KCuTe in P6$_{3}$/mmc, Cd-for-Cu substitution (Cd$_\text{Cu}$), substitution level 1/8 | r²SCAN (remark: doubtful: the moment doesn't fit the electron count, so bands are partly filled on this k-mesh) | total magnetic moment per cell: 0.614 μ_B | maximum local spin moment: 0.095 μ_B
beta1-Cu3Al in Fm-3m, Cr substituting for Cu (next to 4 Al and 4 Cu), 1 in 24 | r²SCAN (remark: doubtful) | total magnetic moment per cell: 3.524 μ_B
CdCN$_{2}$ (cadmium cyanamide) in R$\bar{3}$m, Ge-for-N substitution (Ge$_\text{N}$), 6.25% Ge-doped | SOGGA11 (remark: doubtful) | total magnetic moment per cell: 0.375 μ_B | maximum local spin moment: 0.080 μ_B
PNF$_{2}$ in Cmc2$_{1}$, Ge-for-N substitution (Ge$_\text{N}$), substitution level 1/8 | rVV10 | total magnetic moment per cell: 1 μ_B | maximum local spin moment: 0.292 μ_B
Mn$_{3}$N$_{2}$ (manganese(II) nitride) in P4/mmm, Zn-for-Mn substitution (Zn$_\text{Mn}$) (5-fold site), substitution level 1/24 | HSEsol | total magnetic moment per cell: 4.85 μ_B | maximum local spin moment: 3.882 μ_B
MgCdHg$_{2}$S$_{4}$ in I$\bar{4}$2m, Tl-for-Cd substitution (Tl$_\text{Cd}$), substitution level 1/8 | r²SCAN (remark: doubtful: the moment doesn't fit the electron count, so bands are partly filled on this k-mesh) | total magnetic moment per cell: 0.750 μ_B | maximum local spin moment: 0.154 μ_B
GeSb$_{2}$Te$_{4}$ (GST124) in R3m, Pd-for-Sb substitution (Pd$_\text{Sb}$) (site 2 of 2), substitution level 1/8 | TASK (remark: doubtful: the moment doesn't fit the electron count, so bands are partly filled on this k-mesh) | total magnetic moment per cell: 1.222 μ_B | maximum local spin moment: 0.428 μ_B
SrAl$_{2}$As$_{2}$ in P6$_{3}$/mmc, neutral Al monovacancy (V$_\text{Al}$), 40-site supercell | GGA-PBEsol (remark: doubtful: the moment doesn't fit the electron count, so bands are partly filled on this k-mesh) | total magnetic moment per cell: 0.778 μ_B | maximum local spin moment: 0.043 μ_B
chalcopyrite AgAlSe2 in I-42d, Ge substituting for Al, 1 in 10 | r2SCAN+D3(BJ) | total magnetic moment per cell: 1 μ_B | maximum local spin moment: 0.157 μ_B
KLaTi2O6 in C2/m, N substituting for O (4-fold site), 1 in 18 | r2SCAN+D3(BJ)-ATM | total magnetic moment per cell: 1 μ_B | maximum local spin moment: 0.698 μ_B
orthorhombic perovskite barium titanate, Mo-for-Ti substitution (Mo$_\text{Ti}$), substitution level 1/8 | SCAN+rVV10 | total magnetic moment per cell: 2 μ_B | maximum local spin moment: 1.387 μ_B
InGa$_{2}$As$_{3}$ in Pmm2, neutral antisite As on the In sublattice (As$_\text{In}$), 24-site supercell | GGA-PBEsol (remark: doubtful) | total magnetic moment per cell: 0.183 μ_B | maximum local spin moment: 0.022 μ_B
α-PbO2 in Pbcn, In substituting for Pb, 1 in 8 | SCAN+rVV10 | total magnetic moment per cell: 1.035 μ_B | maximum local spin moment: 0.422 μ_B
CuAlTe2 in I-42d, Mn substituting for Al, 1 in 10 | r2SCAN+rVV10 (remark: doubtful: the moment doesn't fit the electron count, so bands are partly filled on this k-mesh) | total magnetic moment per cell: 4.247 μ_B | maximum local spin moment: 4.357 μ_B
SrAl$_{2}$P$_{2}$ in P6$_{3}$/mmc, Pb-for-Al substitution (Pb$_\text{Al}$), substitution level 1/12 | r²SCAN (remark: doubtful: the moment doesn't fit the electron count, so bands are partly filled on this k-mesh) | total magnetic moment per cell: 0.500 μ_B | maximum local spin moment: 0.032 μ_B
K8Au2TeCl5 in Cmmm, far pair | GGA-PBEsol | total magnetic moment per cell: 2 μ_B | maximum local spin moment: 0.636 μ_B